Crystal	System	Method	Remark	Ru 3d5/2 core-level binding energy relative to E$_F$ (calibrated against one experimental peak) [eV]	Ru 3d5/2 relative binding energy (substrate line set to zero) [eV]
bare Ru(0001)	surface Ru atom (bonded to 9 Ru, and to Cl of the adsorbate; level with the adsorbate-free surface's top heavy atom; one of 5 alike) beside reacted WOCl4 (split into Cl3OW (on Ru) and Cl (on Ru)), coverage 0.99 per nm²	PBEsol ΔSCF on r2SCAN+rVV10 geometries	its lab check passed, but had no case like this; other products may be lower	279.76	-0.23